{"formula": "RuCoSr2O6", "sg": "P-1, No. 2", "xc": "r²SCAN", "heat of formation [eV atom⁻¹]": -2.08}
{"formula": "Au3Pt2Na", "sg": "P6/mmm, No. 191", "xc": "r²SCAN", "crystallographic density Dx [g/cm3]": 14.25, "energy of cohesion [eV atom⁻¹]": 3.86, "DOS(EF) [per eV per atom]": 0.56}
{"formula": "NaGeP", "sg": "P6_3mc, No. 186", "xc": "HSE06", "calculated min. direct gap [eV]": 1.98}
{"formula": "LaThS3", "sg": "R3c", "xc": "r2SCAN+rVV10", "total magnetic moment per atom [Bohr magnetons per atom]": 0.15}
{"formula": "VPdKF7", "sg": "C2/c, No. 15", "xc": "r2SCAN+U", "cell volume per atom [A^3/atom]": 16.8}
{"formula": "iron oxyhydroxide (FeO(OH))", "sg": "Pm, No. 6", "xc": "r2SCAN+rVV10", "total magnetic moment per atom [Bohr magnetons per atom]": 0.00}
{"formula": "SnBa5Br6", "sg": "C2/m, No. 12", "xc": "r2SCAN+rVV10", "first-step mass loss due to Br release [%]": 37.3}
{"formula": "In2BrCl", "sg": "Amm2, No. 38", "xc": "HSEsol", "heat of formation [eV atom⁻¹]": -0.76}
{"formula": "Cu3YSe3", "sg": "R-3, No. 148", "xc": "r²SCAN", "crystallographic density Dx [g/cm3]": 6.20, "energy relative to competing phases [meV per atom]": 17, "energy of cohesion [eV atom⁻¹]": 4.21, "expt.": "Cu3YSe3 (trigonal, Cu2Gd2/3Se2 type): density 6.14 g/cm³ (X-ray)"}
{"formula": "PoSe2", "sg": "C2/m, No. 12", "xc": "r2SCAN+D4", "cell volume per atom [A^3/atom]": 29.7}
{"formula": "GaMnLiAs2", "sg": "P-4m2, No. 115", "xc": "r²SCAN", "max. atomic moment [μB]": 4.14, "saturation magnetic polarisation Js [T]": 0.00, "energy of the lowest non-ferromagnetic order relative to the ferromagnetic state [meV per magnetic atom]": -124.1}
{"formula": "CoReF6", "sg": "R-3", "xc": "r²SCAN", "crystallographic density Dx [g/cm3]": 5.80, "energy of cohesion [eV atom⁻¹]": 4.49}
{"formula": "Be2BF7", "sg": "Imm2, No. 44", "xc": "r²SCAN", "crystallographic density Dx [g/cm3]": 1.69, "energy of cohesion [eV atom⁻¹]": 5.27}
{"formula": "FeTlAs", "sg": "P4/mmm", "xc": "r²SCAN", "cell volume per atom [A^3/atom]": 22.3}
{"formula": "AlGaPt", "sg": "Pnma, No. 62", "xc": "r²SCAN", "heat of formation [eV atom⁻¹]": -0.69}
{"formula": "bismuth copper oxysulfide (BiCuOS)", "sg": "P4/nmm, No. 129", "xc": "r2SCAN+rVV10", "heat of formation [eV atom⁻¹]": -0.81}